Simulation summary

According to r²SCAN, Al on Ge's site next to C on Ge's site in diamond-cubic Ge (space group Fd-3m) (at the measured lattice, charge -1, C3v symmetry, atom: the defect's Al, with 1 C and 3 Ge as neighbours) has an Einstein wavenumber ν̃_E in the stiffest direction with the remaining atoms held fixed of 345 1/cm, a ν̃_E (intermediate-stiffness axis, all other atoms fixed) of 306 1/cm and an Einstein wavenumber along the softest principal axis (all other atoms fixed) of 306 1/cm.

According to r²SCAN, a pair made of a S-on-P substitution and a P-on-In antisite in ZB InP (charge +1, C3v symmetry, atom: the defect's S, with 3 In as neighbours) (remark: further local modes may be missing) has an Einstein wavenumber ν̃_E in the stiffest direction with the remaining atoms held fixed of 284 1/cm, a ν̃_E (intermediate-stiffness axis, all other atoms fixed) of 284 1/cm and an Einstein wavenumber along the softest principal axis (all other atoms fixed) of 157 1/cm.

According to RPBE at r2SCAN's lattice, a pair made of the Si vacancy and a P-on-Si substitution in 3C-SiC (space group F4̄3m) (3C polytype, charge 0, Cs symmetry, atom: the defect's P, with 4 C as neighbours) (remark: the ground state's spin is unsure) has an Einstein wavenumber ν̃_E in the stiffest direction with the remaining atoms held fixed of 525 1/cm.

At the r²SCAN level, a pair made of a H interstitial defect and a Ga-on-Sn substitution in cassiterite (SnO₂) (charge 0, Cs symmetry, atom: the defect's H, with 1 O as neighbours) shows an Einstein wavenumber ν̃_E in the stiffest direction with the remaining atoms held fixed of 3348 1/cm, a ν̃_E (intermediate-stiffness axis, all other atoms fixed) of 1051 1/cm and an Einstein wavenumber along the softest principal axis (all other atoms fixed) of 840 1/cm.

At the r²SCAN level, a pair made of a Cl-on-Te substitution and an Ag-on-Cd substitution in cubic CdTe (charge 0, C3v symmetry, atom: the defect's Cl, with 3 Cd as neighbours) shows an Einstein wavenumber ν̃_E in the stiffest direction with the remaining atoms held fixed of 135 1/cm, a ν̃_E (intermediate-stiffness axis, all other atoms fixed) of 133 1/cm, an Einstein wavenumber along the softest principal axis (all other atoms fixed) of 93 1/cm and an Einstein frequency along the stiffest axis (all other atoms fixed, 64-site supercell, single k-point) of 136 1/cm.

At the r²SCAN level, a pair made of the Al vacancy and a B-on-Al substitution in wurtzite AlN (charge -2, C1 symmetry, atom: the defect's B, with 4 N as neighbours) shows an Einstein wavenumber ν̃_E in the stiffest direction with the remaining atoms held fixed of 707 1/cm, a ν̃_E (intermediate-stiffness axis, all other atoms fixed) of 630 1/cm and an Einstein wavenumber along the softest principal axis (all other atoms fixed) of 547 1/cm.

According to r²SCAN, a pair made of the Hf vacancy and a F-on-O substitution in zircon-type HfSiO₄ (charge -1, C1 symmetry, atom: the defect's F, with 1 Si and 1 Hf as neighbours) has an Einstein wavenumber ν̃_E in the stiffest direction with the remaining atoms held fixed of 670 1/cm, a ν̃_E (intermediate-stiffness axis, all other atoms fixed) of 291 1/cm and an Einstein wavenumber along the softest principal axis (all other atoms fixed) of 227 1/cm.

At the r²SCAN level, a pair made of a H interstitial defect and a Si-on-Ge substitution in rutile GeO₂ (charge +1, Cs symmetry, atom: the defect's Si, with 6 O as neighbours) shows an Einstein wavenumber ν̃_E in the stiffest direction with the remaining atoms held fixed of 568 1/cm, a ν̃_E (intermediate-stiffness axis, all other atoms fixed) of 496 1/cm and an Einstein wavenumber along the softest principal axis (all other atoms fixed) of 488 1/cm.

At the r²SCAN level, N on O's site next to N on O's site in wurtzite ZnO (space group P63mc) (charge -1, Cs symmetry, atom: the defect's N with the shorter distance to its nearest Zn, with 4 Zn as neighbours) shows an Einstein wavenumber ν̃_E in the stiffest direction with the remaining atoms held fixed of 571 1/cm, a ν̃_E (intermediate-stiffness axis, all other atoms fixed) of 561 1/cm and an Einstein wavenumber along the softest principal axis (all other atoms fixed) of 494 1/cm.

At the RPBE at r2SCAN's lattice level, a pair made of the Al vacancy and a Si-on-Al substitution in theta-Al₂O₃ (charge -2, C2h symmetry, atom: the defect's Si, with 6 O as neighbours) shows an Einstein wavenumber ν̃_E in the stiffest direction with the remaining atoms held fixed of 623 1/cm.

According to r²SCAN, a pair made of a P-on-S substitution and a C-on-S substitution in 2H-MoS₂ (space group P6₃/mmc) (2H polytype, at the measured lattice, charge -1, C3v symmetry, atom: the defect's C, with 3 Mo and 1 P as neighbours) has an Einstein wavenumber ν̃_E in the stiffest direction with the remaining atoms held fixed of 683 1/cm, a ν̃_E (intermediate-stiffness axis, all other atoms fixed) of 678 1/cm and an Einstein wavenumber along the softest principal axis (all other atoms fixed) of 490 1/cm.

At the RPBE at r2SCAN's lattice level, F on O's site next to Si on Zr's site in monoclinic ZrO2 (space group P21/c) (charge +1, at a 3-fold site of O, C1 symmetry, atom: the defect's Si, with 5 O as neighbours) shows an Einstein wavenumber ν̃_E in the stiffest direction with the remaining atoms held fixed of 513 1/cm.

At the r²SCAN level, a pair made of interstitial N and a Sc-on-Ga substitution in wurtzite GaN (space group P6₃mc) (charge 0, C1 but nearly Cs symmetry, atom: the defect's N, with 1 N, 1 Ga and 1 Sc as neighbours) shows an Einstein wavenumber ν̃_E in the stiffest direction with the remaining atoms held fixed of 1046 1/cm, a ν̃_E (intermediate-stiffness axis, all other atoms fixed) of 654 1/cm and an Einstein wavenumber along the softest principal axis (all other atoms fixed) of 144 1/cm.